First-principles data

Formula  Symmetry  Theory  Result
Pb3TiO5  P21  G0W0 from r2SCAN, with spin-orbit coupling where it matters, averaged at 300 K, over all directions  mean electron mass by G0W0 1.283 mₑ
NaCl-type ZrSe  -  r2SCAN+rVV10  volume 20 Å³/atom
(21-30)-oriented Fe2Zn surface  No. 164  r2SCAN+rVV10  work function 4.6 eV
Sc4GeN3  P63/mmc  r²SCAN  formation energy -1.8 eV/atom